According to SevenNet-l3i5+D3(BJ) (machine-learned potential), monoclinic MgHg$_{3}$SSe$_{2}$Te (Cm) (-2.4% (100) biaxial strain) (remark: without LO-TO splitting) has a maximum zone-center phonon frequency (no LO-TO splitting) of 341 cm⁻¹. According to PET-OMat-S+D3(BJ) (machine-learned potential), monoclinic InAl$_{2}$Se$_{3}$ (C2/m) (in the InAl$_{2}$Te$_{3}$ lattice) (remark: without LO-TO splitting) has a maximum zone-center phonon frequency (no LO-TO splitting) of 371 cm⁻¹.